Within DD-RSH-CAM, a tantalum interstitial in cubic CaF₂ (calcium fluoride) (Fm3̄m) (remark: this charge state isn't settled) is found to have a distance from the Ta atom to its nearest neighbour, F (charge -1) of 2.16 Å. An O atom (bonded to 1 In and 2 Zn at 1.87 to 2.08 Å) in InGaZnO₄ in a low-density amorphous state at 5.53 g/cm³ (pristine structure from quench run 8) was studied in HSE06 on r²SCAN geometries (remark: such values missed their lab check; a learned potential made the glass), where its quadrupole coupling C_Q of ¹⁷O equals 4.59 MHz. Within PBEsol Born charges, the cell's unreacted Si-H bonds (14, held in place) around the step BH3(g) + H* → BH2* + H2(g) (at a surface Ge atom next to Ge) on H-covered Si(001)-2×1 (2.4 nm² cell) (remark: not checked against measurements; the product may have lower forms; rough, from few k-points) is found to have a summed infrared intensity of their stretches (after the step, field normal to the surface) of 166 km/mol. Within r²SCAN+rVV10, octafluorocyclobutane adsorbed on amorphous Al2O3 with 7.2 OH per nm² (molecular adsorption, coverage 0.90 nm⁻²) (remark: one small patch, and a learned potential made the glass; the surface is metastable, as it has a lower form; a bond of the surface opens) is found to have a shortest hydrogen bond (O-H···F, from the surface's H to the acceptor) of 2.02 Å, a largest change in C-F bond length on adsorption of 0.015 Å and a largest change in C-C bond length on adsorption of 0.011 Å. Within HSE06-D3(BJ) on r²SCAN+rVV10 geometries, one Cl2 molecule on free-standing pristine hexagonal bilayer SiO2 (remark: r2SCAN+rVV10 missed its lab check on the few such cases measured) is found to have an adsorption energy (in its physisorption well, negative if bound) of -0.232 eV and an energy relative to the free gas (in its well within the opening) of 1.03 eV. A Ga atom (bonded to 4 O; 2.61 Å from the defect) at interstitial H (charge -1; as a hydroxyl; nearest metals Ga at 2.5 Å, Ga at 2.6 Å, Ga at 2.6 Å, In at 2.7 Å and Ga at 3.4 Å) in amorphous In-Ga-Zn oxide (In:Ga:Zn = 1:2:1) was studied in r2SCAN (remark: not checked against measurements; a learned potential made the glass; metals trap two of the electrons, and in HSE06 such forms are almost never as stable as charge +1; includes a lasting rearrangement of the glass; without the cell's charged background, about 0.2 eV higher per unit of positive charge; with the core hole its sign may differ), where its initial-state Ga 1s binding-energy shift (relative to its element's mean in the defect-free film) equals 0.09 eV and its initial-state Ga 1s binding-energy shift (relative to the same atom without the defect) equals 0.01 eV. a P4mm BaTiO₃(001) slab between two SrO-terminated SrVO₃(001) electrodes held at the same potential (17-cation-layer film, TiO₂ termination, SrVO₃ (cubic perovskite) strained to the film lattice, abrupt monodomain model) was studied in LDA on r²SCAN+rVV10 geometries (remark: the same calculation in r2SCAN+rVV10 missed its lab check; sensitive to spin; carriers spilled into the film in r2SCAN+rVV10, so barriers and fields reflect a pinned band edge, not the interface; includes any change in the interface's bonding), where its change in the electron barrier on polarization switching (pointing away from the electrode minus toward it) equals 0.52 eV. Within harmonic transition-state theory on RPBE//rev-vdW-DF2, the decomposition CH₂OH* → HCHO* + H* over Si-terminated PtSi(011), indexed with b < a < c is found to have a log10 of the forward rate constant in s⁻¹ (200 °C) of 2.6, a log10 of the forward rate constant in s⁻¹ (300 °C) of 4.1, a log10 of the forward rate constant in s⁻¹ (400 °C) of 5.3 and a log10 of the backward rate constant in s⁻¹ (300 °C, per site at unit coverages) of -2.4. interstitial F in non-crystalline In-Ga oxide of metal ratio In:Ga = 1:2 (at a site where it rests at charge -1 as a fluoride ion, with F bonded to Ga at 1.87 Å, Fermi level at the conduction band minimum, against ½F2) was studied in HISS (remark: a learned potential made the glass; not checked against measurements; one site in one model), where its formation energy (charge -1) equals -3.69 eV. Within ωB97M-V//ωB97X-D3(BJ), gaseous RuO3F⁻ (anion of: fluorotrioxoruthenium) is found to have a ground-state spin multiplicity of 3. the aqueous cleavage of the Si-N bond of Si(NHSiH3)2(NH2)-NHSiH3 (a cluster model of silicon nitride) by HF with H3O⁺ (3 further explicit waters, etchant at 1 mol/L, its parts already together, associative path) was studied in ωB97M-V/SMD//B3LYP-D4 (remark: this method missed its lab check), where its Gibbs energy of the reactant complex relative to the separated reactants (25 °C) equals -27.4 kJ/mol, its Gibbs energy of the first transition state relative to the separated reactants (Si-F forms and 3 H transfers, 25 °C) equals -8.0 kJ/mol, its Gibbs energy of the first intermediate relative to the separated reactants (adduct, 25 °C) equals -55.9 kJ/mol, its Gibbs energy of the second intermediate relative to the separated reactants (adduct, 25 °C) equals -80.4 kJ/mol, its Gibbs energy of the third transition state relative to the separated reactants (Si-N breaks, 25 °C) equals -49.4 kJ/mol and its Gibbs energy of the product complex relative to the separated reactants (25 °C) equals -108.0 kJ/mol. Within RPBE on r²SCAN+rVV10 geometries, isolated Mo atom on substrate-free 1T-TiS₂ single layer with a cross-layer S vacancy pair on nearest-neighbour top and bottom sites (remark: the same calculation in r2SCAN+rVV10 missed its lab check; the empty opening is metastable) is found to have an energy relative to the free atom (at the transition state for passing through) of -2.29 eV and an energy relative to an adatom on the pristine sheet (at the transition state for passing through) of 1.68 eV. Within HISS, O-vacancy defect near the interface of an amorphous Al₂O₃ film on amorphous InGaZnO₄ (2.4 Å into the amorphous InGaZnO4 from interface 1, total charge 0, reaction: the O vacancy + H2 → 2 H on its cations) (remark: one path at one site in one model; not checked against measurements) is found to have a reverse barrier of 1.70 eV. one W atom on free-standing graphene with a six-atom hole (one ring) whose 6 rim atoms each carry one F was studied in HSE06+rVV10 on r²SCAN+rVV10 geometries (remark: the same calculation in r2SCAN+rVV10 missed its lab check; a lower state that displaces an atom of the sheet isn't counted), where its binding energy (at its deepest site, against the free atom, positive if bound) equals 1.68 eV and its energy relative to an adatom on the pristine sheet (at its deepest site) equals -1.12 eV. Within CCSD(T)//ωB97X-D3(BJ), the removal of one iodine atom from an isolated HOI molecule to leave OH (remark: not checked against measurements) is found to have a bond dissociation energy at 0 K of 2.01 eV. Within ωB97M-V/SMD//B3LYP-D4, the reaction in which H₂O₂ in water oxidizes the germanium–silicon bond of the SiGe model cluster Ge(SiH₃)F₂-SiH₃ (3 additional explicit water molecules, 1 M etchant, stepwise oxidation) (remark: this method missed its lab check; a structure keeps a stray imaginary mode) is found to have a Gibbs energy of the product complex relative to the separated reactants (25 °C) of -433.5 kJ/mol. tetragonal (P42/nmc) ZrO2 with Ge on 6.25% of the cation sites (clamped to the polar phase's (001) plane at -1% biaxial strain, in its own lowest orientation, one quasi-random Zr30Ge2O64 cell) was studied in LDA (remark: not checked against measurements), where its mean optical permittivity equals 5.49. An O atom (neighbours In at 2.07 Å (which has 4 O), In at 2.11 Å (5 O), In at 2.17 Å (6 O); 2.59 Å from the defect) at an O vacancy holding one H (charge +1; as H on metal; the missing O was bonded to 3 In; nearest metals In at 1.9 Å, In at 2.3 Å, In at 2.4 Å, In at 3.4 Å and In at 4.0 Å) in amorphous In₂O₃ (a-In₂O₃) was studied in HSE06 ΔSCF on r²SCAN geometries (remark: not checked against measurements; a learned potential made the glass; without the cell's charged background, about 0.2 eV higher per unit of positive charge), where its core-level O 1s binding-energy shift (relative to its element's mean in the defect-free film) equals -0.05 eV. The reaction Al* + 3 F* + SiCl4(g) → Al vacancy + AlF2Cl(g) + SiFCl3(g) at a top Al atom (originally bonded to 5 F) on 5-fold site of α-AlF₃(011̄2) (A = 1.92 nm² per surface cell) was studied in RPBE//r²SCAN+rVV10 (remark: r2SCAN+rVV10 missed its lab check on which materials etch), where its overall reaction energy per atom removed equals 2.97 eV. gaseous InMe(OMe)⁺ (singlet, cation of: methoxo(methyl)indium) was studied in ωB97X-D3(BJ), where its In-C distance (center to ligand) equals 2.075 Å, its In-O distance equals 1.882 Å and its C-In-O angle equals 173 degrees. Within HSE06 on r²SCAN+rVV10 geometries, antipolar orthorhombic Hf₀.₅Zr₀.₅O₂ (space group Pbca) in which lanthanum and germanium substitute for 6.25% and 3.12% of the cations, respectively, and 1.56% of the oxygen sites are left empty to compensate (fully relaxed, single Zr₁₅Hf₁₄La₂GeO₆₃ SQS) (remark: not checked against measurements) is found to have a highest filled level relative to the polar Pca21 phase's (aligned at the anions) of -0.05 eV and a lowest empty level relative to the polar Pca21 phase's (aligned at the anions) of 0.31 eV. Within r2SCAN, nitrogen at the coincidence-lattice interface of molybdenum (110) with the tantalum-terminated (0001) face of WC-type TaN (1.05 nm² of interface per solute atom, surface cell ratio 15:14, relative rotation 0.4°, residual TaN strain 1.4% / -0.7%) (remark: not checked against measurements; an idealized interface, with no sites tried inside the TaN) is found to have a segregation energy from an interstitial site in bulk Mo (negative if bound) (most stable site) of -2.42 eV. Within RPBE//rev-vdW-DF2, the splitting of a C6 chain into CCCCC and a single carbon atom (all adsorbed) on the silicon-terminated (111) face of CoSi₂ (chain-C6: a chain of bare carbon atoms) (remark: not checked against measurements; the surface itself rearranges) is found to have a reaction energy (each species adsorbed separately) of 0.87 eV. The band of the O-H stretch of hydrogen-bonded OH bonded to two Hf (the lower in wavenumber of 2 such; one mode per cell) at the reacting site after the step O-H* + HfCl4 → O-HfCl3* + HCl on hydroxylated monoclinic HfO2(001), with 7.6 bridging OH per nm² (1.1 nm² cell) was studied in PBEsol (remark: the product may have lower forms), where its mean length of the stretching bonds equals 1.034 Å. Within transition-state theory on rev-vdW-DF2//r²SCAN+rVV10, the reaction [C2H3O2]* + Ru(EtCp)2 → EtCp* + [C2H3O2]Ru(EtCp) (Ru(EtCp)2 = bis(ethylcyclopentadienyl)ruthenium) at a full inhibitor layer of acetic acid (bound by AcOH + NH2* → C2H3O2* + NH3; 4.3 per nm²) on amorphous Si3N4 with 4.3 NH2 and 4.3 NH per nm² (1.16 nm² cell, gas at 10 Pa) (remark: not checked against measurements; from a constrained structure, not a true saddle; its edge-sharing tetrahedra may be unusually reactive; one patch of a glass that a learned potential made; the final products' energy is unknown; the slab has a lower form; with estimated vibrations) is found to have a log10 of the net rate per site in s⁻¹, ignoring competing reactions (150 °C) of -63.9, a log10 of the net rate per site in s⁻¹, ignoring competing reactions (250 °C) of -51.9 and a log10 of the net rate per site in s⁻¹, ignoring competing reactions (350 °C) of -43.8. An O atom (neighbours Ga at 1.90 Å (which has 4 O), Ga at 1.91 Å (4 O), In at 2.25 Å (4 O), Zn at 2.48 Å (5 O); 3.08 Å from the defect) at an O vacancy (charge +1; the missing O was bonded to 1 In and 1 Ga; nearest metals Ga at 1.9 Å, In at 1.9 Å, Ga at 2.7 Å, Zn at 3.0 Å and Ga at 3.6 Å) in non-crystalline In–Ga–Zn oxide with [In]:[Ga]:[Zn] = 1:4:1 was studied in LAK on r²SCAN geometries (remark: a learned potential made the glass; this form is never the stable one in HSE06), where its net s spin on the atom (in its PAW sphere) equals 0.007 electrons and its net p spin on the atom (in its PAW sphere) equals 0.068 electrons. An oxygen–oxygen defect pair (O(C)–O(C)) in zinc-blende silicon carbide (global-minimum configuration found for each charge state) was studied in r2SCAN (remark: not checked against measurements), where its relaxation volume (charge +2, Fermi level at the valence band top) equals 1.4 Å³, its relaxation volume (charge +2, Fermi level at the conduction band bottom) equals 0.5 Å³, its slope of the formation energy with tensile biaxial strain in the (001) plane (charge +2, Fermi level at the valence band top, minimum over orientations) equals -85 meV/%, its slope of the formation energy with tensile biaxial strain in the (001) plane (charge +2, Fermi level at the valence band top, maximum over orientations) equals 91 meV/%, its slope of the formation energy with tensile strain under uniaxial stress along [110] (charge +2, Fermi level at the valence band top, minimum over orientations) equals -188 meV/% and its slope of the formation energy with tensile strain under uniaxial stress along [110] (charge +2, Fermi level at the valence band top, maximum over orientations) equals 98 meV/%. gaseous TaOI⁻ (doublet, anion of: iodooxotantalum) was studied in ωB97X-D3(BJ), where its harmonic wavenumber (mode 1 of 3 in ascending order) equals 87 cm-1, its harmonic wavenumber (mode 2 of 3 in ascending order) equals 173 cm-1 and its harmonic wavenumber (mode 3 of 3 in ascending order) equals 972 cm-1. the loss of one H atom from adsorbed CH₃CH to the Al/Ni-terminated NiAl(110) surface, leaving CH₂CH* and H* was studied in rev-vdW-DF2 (remark: this method missed its lab check), where its activation barrier from the adsorbed reactant equals 0.60 eV. tetragonal P42/nmc ZrO₂ with Ti substituting 6.25% of the cations (in-plane lattice fixed to the polar phase's (111) plane at +3% biaxial strain, most stable orientation of this phase, one Zr₃₀Ti₂O₆₄ special quasirandom structure) was studied in r²SCAN+rVV10 (remark: not checked against measurements; the tetragonal cell is distorted, and is tetragonal only on average), where its shortest edge of the pseudocubic cell equals 5.098 Å, its middle edge of the pseudocubic cell equals 5.123 Å and its longest edge of the pseudocubic cell equals 5.278 Å. hexagonal GeOsZr (P6̄2m) (r2SCAN lattice parameters and atomic positions) was studied in r2SCAN, where its ballistic conductance per area (across the (0001) plane) equals 0.740 ×10¹⁵ S/m², its ballistic conductance per area (across the (10-10) plane) equals 0.246 ×10¹⁵ S/m², its ballistic conductance per area (across the (11-20) plane) equals 0.246 ×10¹⁵ S/m² and its ballistic conductance per area (across the (10-11) plane) equals 0.653 ×10¹⁵ S/m². Within PBEsol, anion-substituted WZ Zn₀.₆₇Mg₀.₃₃O ([S] = 4.17% of anions) (fully relaxed, single Zn₃₂Mg₁₆O₄₆S₂ SQS) (remark: not checked against measurements) is found to have a longitudinal sound speed along c at open circuit of 6.63 km/s.